{"formula": "cubic diamond (C)", "case": "Nb substitutional (Nb_{C}), charge 0, spin 1/2, about D2d symmetry, nucleus: C with 3 C at 1.49 to 1.50 Å and 1 Nb at 1.89 Å, 1.89 Å from the atom with the most spin, mean of 4 alike", "xc": "r2SCAN on HSE06 geometries", "remark": "in a test radical the isotropic part was over 25% off the all-electron value", "isotropic ¹³C hyperfine coupling constant [MHz]": -10.7, "anisotropic ¹³C HFC A_aniso (A∥ = A_iso + 2A_aniso) [MHz]": -0.73}
{"formula": "4H-SiC", "case": "interstitial Ag (Ag_{i}), 4H polytype, charge 0, spin 1/2, about Cs symmetry, nucleus: C with 4 Si at 1.79 to 1.91 Å, 1.79 Å from the atom with the most spin", "xc": "hybrid DFT (HSE06)", "remark": "this charge is never the stable one", "isotropic ¹³C hyperfine coupling constant [MHz]": 33.5, "anisotropic ¹³C HFC A_aniso (A∥ = A_iso + 2A_aniso) [MHz]": 3.64, "spin density integrated over the atom's Voronoi cell [electrons]": 0.040, "s-projected spin magnetization within the atom's PAW sphere [electrons]": 0.005, "PAW-sphere p spin population of the atom [electrons]": 0.015}